First-principles data

BaMgAl2Sn (No. 44) / r²SCAN / average volume of barium atoms by Bader partitioning: 28.4 Å^3 / average volume of magnesium atoms by Bader partitioning: 8.3 Å^3 / average volume of aluminum atoms by Bader partitioning: 26.6 Å^3 / average volume of tin atoms by Bader partitioning: 42.8 Å^3
HfFePt2 (No. 123) / r²SCAN / average volume of hafnium atoms by Bader partitioning: 11.8 Å^3 / average volume of iron atoms by Bader partitioning: 11.7 Å^3 / average volume of platinum atoms by Bader partitioning: 19.1 Å^3